Mg2SeTe in R-3m, at 2 GPa
functional: r2SCAN
theoretical electronic band gap: 1.03 eV

Zr3SSeTe4 in P3m1
functional: HISS
near-Fermi-level density of states (DOS, window half-width ≈ 0.2 eV): 0.090 states/eV per atom

HfNbCr4 in F-43m, +3% biaxial strain in the (110) plane, other dimensions held
functional: r2SCAN
lowest zone-centre optic mode frequency (negative when imaginary): 158.1 cm-1

CaIr3B in Pm-3m
functional: PBEsol
elastic Debye temperature θ_D: 398.5 K

beta-Si3N4 in P63/m, +2.25% shear strain between [0001] and [1-100]
functional: MACE-MPA-0 (machine-learned potential)
strain energy per atom: 1.844 meV atom⁻¹
shearing stress (τ): 2.476 GPa

Ti3C2 in C2/m
functional: HSE06
theoretical electronic band gap: 0.00 eV

SnZnTe2 in P3m1
functional: EV93
theoretical electronic band gap: 0.45 eV

SrIr2O6 in P-31m, +1.8% shear strain between [11-20] and [1-100]
functional: r2SCAN
remark: doubtful
strain energy per atom: 0.572 meV atom⁻¹
shearing stress (τ): 0.731 GPa

TaW2Mo in Immm, at 16 GPa
functional: TM
near-Fermi-level density of states (DOS, window half-width ≈ 0.2 eV): 0.373 states/eV per atom
⟨v_F⟩: 8.084 10⁵ m/s

Cu2InBTe2Se2 in P1
functional: r2SCAN
heat of formation: -0.21 eV/atom

BaAg2Se2 in I4/mmm
functional: r2SCAN
remark: without LO-TO splitting
top zone-centre optical mode: 165 cm-1

Y2ZrInO in P4/mmm
functional: r2SCAN
heat of formation: -1.45 eV/atom